Crystal & System & Functional & Remark & Reaction enthalpy at 298 K [eV] \\
\hline
reaction Mo((CH3)3CN)2Cl2(g) + 3/5 N2O(g) → Mo(s) + 8/5 CH3C(CH3)NH(g) + 8/5 CH3CN(g) + 3/10 O2(g) + 2 HCl(g) & - & ωB97M-V with measured sublimation enthalpies & this method missed its lab check & 1.67 \\
reaction IrCp(CO)2(g) + 5 (CH3)2NNH2(g) → Ir(s) + 5 CH3NCH2(g) + 5 HCN(g) + 2 CO(g) + 15/2 H2(g) & - & CCSD(T) with measured sublimation enthalpies & - & 6.22 \\
reaction RhH(PF3)4(g) + AlI3(g) + H2(g) → RhAl(s) + 4 PF3(g) + 3 HI(g) & - & CCSD(T) with measured sublimation enthalpies and rev-vdW-DF2's formation energy of the solid & - & 2.59 \\
reaction Rh(acac)(CO)2(g) + 21/2 O3(g) → Rh(s) + 4 CO2(g) + 3 CO(g) + 21/2 O2(g) + 7/2 H2O(g) & acac: acetylacetonate & ωB97M(2) with measured sublimation enthalpies & the same calculation in ωB97M-V missed its lab check & -40.64 \\